r2SCAN+rVV10//rev-vdW-DF2 predicts that the dissociation of adsorbed CH$_{3}$C(CH$_{2}$)C(CH$_{3}$)CHO into adsorbed CH$_{3}$C(CH)C(CH$_{3}$)CHO and H on Ru(10$\bar{1}$5) (remark: not checked against measurements) has a reaction energy relative to isolated adsorbed species, without coadsorbate interactions of 0.16 eV.
optB88-vdW//rev-vdW-DF2 gives the elementary step MoN(CO)2* + * → Mo(CO)2* + N* on Mo(110) (remark: this method puts whole depositions too far uphill) a reaction energy relative to isolated adsorbed species, without coadsorbate interactions of 0.18 eV.